crystal & system & functional & remark & Zn 2p BE shift vs. mean Zn BE of the defect-free film [eV] \\
\hline
low-density a-InGaZnO$_4$ (ρ = 5.53 g/cm³) & Zn atom (with a share of the trapped electrons; neighbours O at 1.95, 1.99 and 2.11 Å; nearest metal Zn at 2.52 Å; 2.46 Å from the defect) at an O vacancy holding one H (charge -1; as H on metal; the missing O was bonded to 1 Ga and 3 Zn; nearest metals Zn at 2.0 Å, Ga at 2.2 Å, Zn at 2.5 Å, Zn at 2.5 Å and Zn at 2.7 Å) & r²SCAN ΔSCF & not checked against measurements; a learned potential made the glass; it may ionize in a larger cell; metals trap two of the electrons, and in HSE06 such forms are almost never as stable as charge +1; without the cell's charged background, about 0.2 eV higher per unit of positive charge & -0.65 \\